At the PBEsol level, Ga2AlAsSb2 (space group P3m1) shows a formation energy per atom of -0.19 eV atom⁻¹.
At the PBE level, tetragonal Cs2SnPbI6 (space group P4/mmm) (remark: doubtful: it includes the strain energy of another functional's geometry) shows a formation energy per atom of -1.10 eV atom⁻¹.
At the PBE level, tetragonal Sr2ZrSnO6 (space group P4/m) shows an electron band mass of 0.43 mₑ.
At the LDA level, CuAlO2 (space group R3m) shows a formation energy per atom of -1.88 eV atom⁻¹.
According to LDA, rhombohedral ScBN2 (space group R3m) has an average volume per atom of 9.6 Å³/atom.
According to LDA, Sr3CdIrO6 (space group R-3c) (+1.6% biaxial strain in the (0001) plane) has an average volume per atom of 13.7 Å³/atom.
According to HSE06, monoclinic CuGaSiO4 (space group Cc) (biaxial ε∥ = +0.5%, (001) plane) has a theoretical energy gap of 1.83 eV.
At the PBE+U level, Na4AuFeO5 (space group Cmcm) shows a formation energy per atom of -1.54 eV atom⁻¹.
According to PW91, tetragonal ordered FeS0.5Se0.5 (space group P4/nmm) (biaxial ε∥ = -1.5%, (001) plane) (remark: doubtful) has an electronic DOS in a window of about ±0.2 eV centered on the Fermi energy of 0.670 states/eV per atom.
At the PET-OMAD-S+D3(BJ) (machine-learned potential) level, trigonal AlB2As3 (space group P-3m1) (pressure: 1 GPa) shows an average volume per atom of 15.4 Å³/atom.
According to EAM (force field), monoclinic Fe2Co3Ni (space group Cm) (biaxial ε∥ = +2.25%, (100) plane) has a strain energy per atom of 7.945 meV per atom and an average in-plane stress (tensile positive) of 4.937 GPa.
At the mBJ level, tetragonal Lu2ScAlO6 (space group I4/m) (remark: doubtful) shows a directionally averaged hole effective mass (harmonic mean) of 1.596 mₑ.
At the WC level, tetragonal InNaO (space group P4/mmm) shows an electronic DOS in a window of about ±0.2 eV centered on the Fermi energy of 0.226 states/eV per atom.
According to PET-OMat-S (machine-learned potential), tetragonal Al2InN3 (space group I4/mmm) has a formation energy per atom of -0.54 eV atom⁻¹.
According to r²SCAN, orthorhombic SnSi11 (space group C222) (biaxial ε∥ = +1.6%, (001) plane) has an a-axis length of 2.760 Å, a lattice constant b of 6.967 Å, a c of 20.78 Å, a ρ_calc of 3.554 g/cm3, an average nearest-neighbor distance ⟨dNN⟩ of 2.510 Å and a minimum first-shell coordination distance d_min of Sn of 2.760 Å.
According to PBE, tetragonal perovskite PTO (+3.6% uniaxial deformation along [001], cell otherwise fixed) has a theoretical energy gap of 2.07 eV.